When LiSi8BO18 (space group P1) is calculated with r2SCAN meta-GGA, the optical dielectric constant calculated with r2SCAN is 1.84.

When CN bound to the (111) surface of silicon is calculated with DFT (PBEsol) (remark: counted from the hydrogen-terminated face), the surface stress change Δτ is -0.337 N/m.

We ran r2SCAN meta-GGA on Zr3Mo2Ga3B (space group P63/mcm) and found that its E_form is -0.58 eV per atom.

When Ga-doped Ge (10^20.05 cm⁻³) grown at 900 °C is calculated with HSE (25% exact exchange in Si, 33% in Ge) defect energies with mass action, the log10 of the free hole concentration p in cm⁻³ is 20.05.

We ran DFT (PBE) on alpha-CdSO4 and found that its density is 4.42 g/cc, its energy relative to the most stable decomposition products is 10 meV per atom and its atomization energy per atom is 4.05 eV per atom. Experimentally, it has a density of 4.69 g/cm³ (293 K).

When Y2ON (space group P4/mmm) is calculated with r2SCAN meta-GGA, the net spin moment is 0.00 μB per atom.

We ran r²SCAN+U on KBaNiF7 (space group P21) and found that its E_form is -2.68 eV per atom.

We ran r²SCAN+rVV10 on Ti2HfBa3O9 (space group Cm) and found that its density is 6.95 g/cc, its energy relative to the most stable decomposition products is 5 meV per atom and its atomization energy per atom is 6.82 eV per atom.

When the (21-30) facet of Mg2I3 (space group P-31m) is calculated with r²SCAN+rVV10, the surface formation energy is 0.07 J/m².

We ran r²SCAN+rVV10 on the (0001) facet of MoH2 (space group P6_3mc) and found that its surface formation energy is 1.55 J/m².

When Sn3Tl4Rh8Mg3 (space group R-3m) is calculated with r2SCAN meta-GGA, the mean atomic volume is 17.9 Å3/atom.

When LaZrSb (space group I4/mmm) is calculated with r²SCAN+rVV10, the E_form is -0.96 eV per atom.

When V4Rh3InO16 (space group P2/m) is calculated with r2SCAN meta-GGA, the mean atomic volume is 12.3 Å3/atom.

When the (001) facet of TcLaSi (space group P4/nmm) is calculated with r2SCAN meta-GGA, the surface formation energy is 0.41 J/m².

When SnZnNi2Sc4 (space group I4/mcm) is calculated with r2SCAN meta-GGA, the density is 5.09 g/cc and the atomization energy per atom is 4.28 eV per atom.

When NiPS (space group P2_13) is calculated with DFT (PBE), the E_form is -0.38 eV per atom.